Calculated properties

RaPTe3 (P21/c, monoclinic) | HSE06 | calculated energy gap 1.68 eV
Ba2CdAs2 (P-4m2, tetragonal) | PBE | calculated energy gap 0.00 eV